DFT results

Within transition-state theory on r2SCAN+rVV10, the reaction [CHO2]* + Ru(EtCp)2 → EtCp* + [CHO2]Ru(EtCp) (Ru(EtCp)2 = bis(ethylcyclopentadienyl)ruthenium) at a full inhibitor layer of HCOOH (bound by HCOOH + OH* → CHO2* + H2O; 1.4 per nm²), less one molecule per cell, on methyl-terminated amorphous SiO2 with residual OH (2.8 Si-CH3 and 1.4 OH per nm²), a model of SiOCH (1.45 nm² cell, gas at 10 Pa) (remark: not checked against measurements; from a constrained structure, not a true saddle; one patch of a glass that a learned potential made; the slab may have a lower form; with estimated vibrations) is found to have a base-10 logarithm of the per-site net rate in s⁻¹ at 150 °C, assuming no competing reactions of -35.6, a base-10 logarithm of the per-site net rate in s⁻¹ at 250 °C, assuming no competing reactions of -29.1 and a base-10 logarithm of the per-site net rate in s⁻¹ at 350 °C, assuming no competing reactions of -24.6.